AlCoCuNi (Pmmm) was studied in DFT-PBEsol, where its density of states within about 0.2 eV of the Fermi level equals 0.751 states/eV per atom, its mean Fermi velocity equals 2.396 10⁵ m/s, its spin polarisation near the Fermi level equals -56.12 %, its shear modulus (Hill average) equals 70.40 GPa, its Young's modulus (Hill average) equals 188.1 GPa and its largest spin moment on one atom equals 0.730 μB.
SnPt (No. 194) (on the lattice of TiSn) was studied in DFT-HSE06 (remark: without LO-TO splitting), where its top optical phonon equals 140 cm-1.
PtScMg (No. 107) (on the lattice of MgScNi) was studied in DFT-r2SCAN, where its resistivity times mean free path, ρλ (in the basal plane) equals 12.18 10⁻¹⁶ Ω m² and its resistivity times mean free path, ρλ (along c) equals 9.100 10⁻¹⁶ Ω m².
GaSc₆N₇ (No. 148) was studied in DFT-PBEsol (remark: without LO-TO splitting), where its top optical phonon equals 596 cm-1.